Computed values

Within r2SCAN ΔSCF, Si on In's site in zinc-blende InP (space group F-43m) (charge +1, atom: P with 1 Si at 2.30 Å and 3 In at 2.62 to 2.63 Å, 2.3 Å from the defect) (remark: such values missed their lab check, which had only other elements; one k-point can split like atoms by about 0.3 eV) is found to have a ΔBE(P 2p) vs. defect-free bulk of 0.68 eV, an initial-state P 2p binding-energy shift with respect to the pristine crystal of 0.65 eV and a final-state term of the P 2p CLS (referenced to the defect-free bulk) of 0.03 eV.